GeSi2C2Sn in Cm, -0.75% biaxial strain in the (100) plane | DFT (LDA) | electronic density of states near the Fermi level (within about 0.2 eV): 0.099 states/eV per atom | energy difference ΔE with respect to the unstrained lattice: 1.560 meV per atom | half-trace of the in-plane stress tensor (compression negative): -2.300 GPa